Q: What does r2SCAN+rVV10 give for the band of the bend of OH bonded to Hf (one mode per cell) at the reacting site after the step O-HfCl(OH)2* + H2O → O-Hf(OH)3* + HCl (earlier: HfCl4 binds at O-H and loses Cl as HCl, then H2O replaces the grafted group's Cl with OH, releasing HCl (twice)) on (101)-oriented alpha-cristobalite SiO₂ with 4.9 Q3 Si-OH surface sites per nm² (in-plane cell area of 1.6 nm²) (remark: such values missed their lab check in r2SCAN+rVV10; the product may have lower forms; less sure, as it couples to atoms that were held)?
A: The harmonic normal-mode frequency is 744 cm^-1.